| crystal | case | method | d_min(Ta–Ta) [Å] | longest Ta-Ta bond distance [Å] | length of the shortest tantalum–carbon bond to the adsorbate [Å] | d_max(Ta–C) to the adsorbate [Å] |
|---|---|---|---|---|---|---|
| clean Ta(110) | surface Ta atom (bonded to 10 Ta, and to 2 C of the adsorbate; 0.1 Å above the adsorbate-free surface's top heavy atom; one of 2 alike) beside intact adsorbed pyridine, coverage 0.81 × 10¹⁴ cm⁻² | r²SCAN+rVV10 | 2.83 | 3.47 | 2.35 | 2.37 |